Simulation summary

Calculations on cubic TaCu [Pm-3m, #221] with PET-OMAD-S (machine-learned potential) yield an E_f of 0.19 eV/atom.

Calculations on trigonal Al4HfC4 [P-3m1, #164] with optB88-vdW (remark: doubtful: it includes the strain energy of another functional's geometry) yield an E_f of -0.50 eV/atom.

Calculations on K3RbSeTe4 [Imm2] with PBE yield an E_f of -0.60 eV/atom.

With PET-MAD-S 1.6 (machine-learned potential), we obtain for orthorhombic WTi3Si4 [Pmm2, #25] an E_f of -0.35 eV/atom.